{"formula": "BiSb3Se6", "sg": "Pmn21", "xc": "HSE06+D3(BJ)", "formation energy referenced to the Pnma phases of Sb₂Se₃ and Bi₂Se₃ [meV/atom]": 2.513}